The reaction Ga-O + H2O → Ga-OH + H-O of one molecule with one Ga-O bond in glassy InGaZnO$_{4}$ (arithmetic mean across 3 typical bonds) was studied in PBE0-D3(BJ) on r2SCAN+rVV10 geometries (remark: barely checked against measurements; a learned potential made the glass; probably about 0.2 eV too low, to judge by coupled cluster on molecules; the search is unsure in glasses with a metal; many such bonds gave no path; at some sites the attacked bond doesn't fully break; at some sites it includes a lasting rearrangement of the glass; at some sites a higher saddle may lie on the way), where its TS energy (relative to the isolated molecule and bare glass) equals 1.40 eV.
The etch step CHF3(g) → CHF2 (on 1 As) + F (on 1 In) (CHF3 breaking its C-F bond) on (110) face of InAs with no preadsorbed species (in-plane cell area of 1.57 nm²) was studied in r2SCAN+rVV10 (remark: charges from the smooth valence density), where its atoms-in-molecules charge on the reacting indium atom in the transition structure equals 0.97 e, its atoms-in-molecules charge on the reacting carbon atom in the transition structure equals 1.54 e and its atoms-in-molecules charge on the reacting fluorine atom in the transition structure equals -0.70 e.
Within r2SCAN with semicore states, an O atom (bonded to 3 In and 1 Zn at 2.02 to 2.63 Å) in amorphous In-Zn oxide (In:Zn = 5:1) (defect-free, quenched sample 5) (remark: such values missed their lab check; a learned potential made the glass) is found to have a ¹⁷O quadrupolar coupling constant C_Q of 3.14 MHz.
Hg on Ti's site in rutile TiO2 (space group P42/mnm) (net spin 0 μB at charge +2 and 1 μB at charge +1) was studied in HSE06 hybrid DFT (remark: one charge is never the lowest (negative U); depends on the cell's size; such values missed their lab check), where its lattice relaxation energy in charge state +2, starting from the relaxed structure of charge state +1 equals 0.94 eV, its S$_{HR}$ in charge state +2, from the geometry of charge state +1 equals 20, its energy of the effective phonon mode at charge +2, 1D configuration coordinate for the +2/+1 transition equals 40 meV, its lattice relaxation energy in charge state +1, starting from the relaxed structure of charge state +2 equals 1.08 eV, its S$_{HR}$ in charge state +1, from the geometry of charge state +2 equals 23 and its energy of the effective phonon mode at charge +1, 1D configuration coordinate for the +2/+1 transition equals 41 meV.
C diffusion along the coincidence interface of Cu(111) with β-Si$_{3}$N$_{4}$(0001) (9:1 heterointerface supercell, azimuthal angle 0°, misfit strain of -0.3% and -0.3% accommodated in Si$_{3}$N$_{4}$) was studied in r2SCAN meta-GGA (remark: this method missed its lab check; an idealized interface), where its segregation energy relative to the most stable site in bulk Cu (negative = favourable) equals -1.14 eV.
Within r2SCAN on HSE06 geometries, the Nb$_{\mathrm{Hf}}$–N$_{\mathrm{O}}$ pair in baddeleyite-type HfO$_{2}$ (charge -1, spin 1/2, on the O site with 4 Hf at a mean 2.20 Å, about C1 symmetry, nucleus: O with 3 Hf at 2.13 to 2.25 Å and 1 Nb at 2.17 Å, 2.17 Å from the atom with the most spin) is found to have a Voronoi spin population of the atom of 0.022 electrons.
Within PBEsol ΔSCF on HSE06 geometries, an O atom (bonded to 1 Ga at 1.90 Å, 1 Zn at 1.97 Å and 2 In at 2.15 to 2.25 Å; 3.2 Å from the defect's centre; 7.0 Å into the amorphous InGaZnO4 from the other interface) at an O vacancy with added 2 H (charge +2; 6.8 Å into the amorphous InGaZnO4 from the interface) in a stack of amorphous InGaZnO$_{4}$ capped with amorphous Al$_{2}$O$_{3}$ (remark: atoms' shifts narrowly missed their lab check; one small model of the interface; includes a wider rearrangement of the stack; atoms move off their sites) is found to have an O 1s XPS peak shift toward higher binding energy from the average position inside the amorphous InGaZnO$_{4}$ before the defect is introduced of 0.51 eV, an initial-state contribution to the O 1s core-level shift relative to the mean line position inside defect-free amorphous InGaZnO$_{4}$ of 0.39 eV and a total minus initial-state O 1s BE shift, both measured from the mean line inside the amorphous InGaZnO$_{4}$ with the defect absent of 0.12 eV.
Within HSE06 on r2SCAN geometries, Si (Fd-3m) substitutionally doped with 1.5×10²¹ cm⁻³ O (3.12 at.%) (periodic dopants (q = 0, site sym. mm2), undoped r2SCAN cell, w/o SOC) (remark: not checked against measurements; the host is distorted throughout the cell; one dopant per cell can't show mixed charge states) is found to have a number of free charge carriers in the host bands per impurity atom of 0.00.